First-principles data

BEEF-vdW run on AgSn4Se5 (110) surface (I4/m), t_film = 13.0 Å finished: electronic density of states near the Fermi level (within about 0.2 eV) = 0.363 states/eV per atom
GGA-PBEsol run on IrCuO4 (110) surface (I41md), t_film = 4.4 Å finished: electronic density of states near the Fermi level (within about 0.2 eV) = 1.123 states/eV per atom
LDA run on MgSc3Au2 (P4/mmm), (101) surface, 13.0 Å film finished: electronic density of states near the Fermi level (within about 0.2 eV) = 1.098 states/eV per atom
r2SCAN+SOC run on NaZr2AsTe2 (11-20) surface (R-3m), t_film = 5.9 Å finished: electronic density of states near the Fermi level (within about 0.2 eV) = 0.350 states/eV per atom